gaseous Ti(vinyl)Cl3 (name: trichloro(vinyl)titanium) was studied in ωB97M-V//ωB97X-D3(BJ) (remark: not checked against measurements; unsure, as CCSD(T) disagrees), where its adiabatic ionization energy (the cation is rearranged) equals 8.77 eV.
The reaction Mg(C5H5)2(g) → MgC5H5* + C5H5* (dissociative adsorption; MgC5H5 goes to the N atom and C5H5 to the Al atom) at two bonded surface atoms (bare Al and bare N) on clean AlN(10-10) (1.23 nm² cell) was studied in r2SCAN+rVV10 (remark: crowded by its periodic images), where its zero-point correction to the adsorption energy before reaction equals -0.01 eV.